Within rev-vdW-DF2, orthorhombic TaWS4 (Pmmn, No. 59) is found to have an electronic DOS in a window of about ±0.4 eV centered on the Fermi energy of 0.438 states/eV per atom.
Within HSE06+BSE, trigonal Ca2OCl2 (P-3m1, No. 164) is found to have an Eb^exc of the direct-exciton ground state of 1.048 eV, an excitation energy of the lowest-lying bright excitonic state of 5.130 eV and an index of refraction n at a wavelength of 589 nm accounting for electron-hole attraction of 1.873.
orthorhombic BaAu2SiSe4 (I222, No. 23) was studied in DSH, where its computed largest energy gap near the Fermi level equals 1.964 eV and its computed occupied-unoccupied gap equals 1.964 eV.
Within r2SCAN+rVV10, TaNi2Te3 (P21/m) is found to have a volume per atom of 22.7 Å³ per atom.
A neutral gallium vacancy (next to 1 In and 3 Te) in a sheet of In3Ga3STe5 (60-atom supercell) was studied in r2SCAN, where its total spin moment per cell equals 1 Bohr magnetons and its maximum local spin moment equals 0.255 Bohr magnetons.
A neutral tantalum vacancy (site 1 of 2) in orthorhombic Ta3Nb2C5 (Immm, No. 71) (50-site supercell, all Δμ = 0 relative to the elemental phases) was studied in SevenNet-l3i5 (machine-learned potential), where its E_f equals 3.99 eV.
Mg substituting for Al (site 1 of 3) in Al7NAs6 (R3) (1 in 21) was studied in HSE06 (remark: doubtful), where its total spin moment per cell equals 1 Bohr magnetons.
Ir8AgPtCu2 (Imm2) was studied in PET-OMat-S (machine-learned potential), where its polycrystalline transverse sound velocity equals 2.239 km/s and its Debye temperature from elastic constants equals 306.8 K.
An atomically thin sheet of 2H-MoSSe (P63mc, No. 186) (1 monolayer) was studied in r2SCAN+D3(BJ), where its formation energy per atom equals -0.81 eV per atom.
Within HSE06, hexagonal AlB2N3 (P63mc, No. 186) is found to have a computed largest energy gap near the Fermi level of 5.194 eV and a computed occupied-unoccupied gap of 5.194 eV.
Within r2SCAN, a neutral carbon vacancy (site 1 of 2) in hexagonal Hf4C3Sb (P63/mmc, No. 194) (48-site supercell, all Δμ = 0 relative to the elemental phases) (remark: doubtful) is found to have an E_f of 2.10 eV.
Within PBEsol, monoclinic Co2NiPt3Si6 (Pm, No. 6) is found to have a formation energy per atom of -0.61 eV per atom.
Cadmium at the yttrium position in cubic YB6 (Pm-3m, No. 221) (1/8 substitution) was studied in PBEsol, where its electronic DOS in a window of about ±0.4 eV centered on the Fermi energy equals 0.131 states/eV per atom.
A neutral Ru vacancy in LiSc2RuO6 (P21/c) (40-atom cell) was studied in r2SCAN (remark: not the ground state), where its mean radial displacement of the defect's first coordination shell (positive outward) equals 0.156 Å and its largest displacement of a host atom equals 0.984 Å.
Within r2SCAN, tetragonal Fe6Co3PtNi2 (P4/mmm, No. 123) is found to have an electronic DOS in a window of about ±0.4 eV centered on the Fermi energy of 0.663 states/eV per atom, a spin polarisation of the electronic states near the Fermi level of -58.12 % and a maximum local spin moment of 3.044 Bohr magnetons.
Within LDA, an atomically thin sheet of monoclinic ZrTeSe4 (P2/m, No. 10) (1 monolayer) is found to have an electron affinity (EA) of 4.94 eV.
Within r2SCAN, zinc at the silver position in tetragonal Au4Ag (I4/m, No. 87) (dopant: Zn, 16.7%) is found to have a lattice parameter a of 6.467 Å, a cell length c of 4.157 Å, a ⟨dNN⟩ (dopant site, 12-fold coordination) of 2.871 Å and a lattice volume change on a per-atom basis of -0.536 %.
Cl substituting for Se (next to 4 Cd) in Cd2HgSe3 (I-4m2) (1 in 15) was studied in LDA (remark: doubtful: it includes the strain energy of another functional's geometry), where its energy of substitution equals 0.04 eV.
Within SCAN+rVV10, the trigonal Pd2In3(11-20) surface (P-3m1, No. 164) (9.1 Å thick layer) is found to have an electronic DOS in a window of about ±0.2 eV centered on the Fermi energy of 0.367 states/eV per atom.
orthorhombic perovskite ScAlO3 was studied in r2SCAN+D3(BJ)-ATM, where its computed band gap equals 5.20 eV.
the monoclinic Ca2FeN2(001) surface (C2/m, No. 12) (16.9 Å thick layer) was studied in HSE06 (remark: not the ground state), where its ionization energy equals 2.22 eV.
the trigonal CsSnSbBr6(11-20) surface (P312, No. 149) (3.7 Å thick layer) was studied in PBEsol, where its ionization energy equals 6.03 eV.
the monoclinic NbPt6Ni2(100) surface (C2/m, No. 12) (22.0 Å thick layer) was studied in PBEsol, where its specific surface energy equals 2.14 J/m2.
Within HSE06, the rhombohedral LiAuH2(11-20) surface (R-3m, No. 166) (11.0 Å thick layer) is found to have an ionization energy of 5.21 eV.
the trigonal Pt2In3(0001) surface (P-3m1, No. 164) (5.5 Å thick layer) was studied in LDA, where its electronic DOS in a window of about ±0.2 eV centered on the Fermi energy equals 0.415 states/eV per atom.
Within PET-OMAD-S (machine-learned potential), a neutral tungsten antisite on the molybdenum site in orthorhombic TaW5Mo2 (Pbam, No. 55) (32-site supercell, all Δμ = 0 relative to the elemental phases) is found to have an E_f of 0.05 eV.
the monoclinic AlBN2(010) surface (Pc, No. 7) (16.9 Å thick layer) was studied in BLYP, where its computed direct band gap equals 3.321 eV.
Within HSE12s, the (11-20) surface of AuCoO2 (R-3m) (10.0 Å film) is found to have a net magnetic moment μ of 0.29 μ_B/atom.
A neutral gold vacancy (site 2 of 5) in orthorhombic BaCaAu10 (Pmmm, No. 47) (24-site supercell, all Δμ = 0 relative to the elemental phases) was studied in r2SCAN, where its E_f equals 0.79 eV.
trigonal Ba2NiF6 (P-3m1, No. 164) was studied in PBEsol, where its formation energy per atom equals -3.15 eV per atom.
Within LDA, a neutral aluminum vacancy (next to 2 As and 2 P) in monoclinic Ga2Al2PAs3 (Cm, No. 8) (32-site supercell, all Δμ = 0 relative to the elemental phases) (remark: doubtful: it includes the strain energy of another functional's geometry) is found to have an E_f of 4.43 eV.
Within r2SCAN, tetragonal Ca3Mg4Sc (P4/mmm, No. 123) is found to have a lattice parameter a of 3.847 Å, a cell length c of 15.71 Å, a mass density of 1.874 g/cm^3, a mean nearest-neighbour (NN) spacing of 3.325 Å and a minimum interatomic distance of 3.171 Å.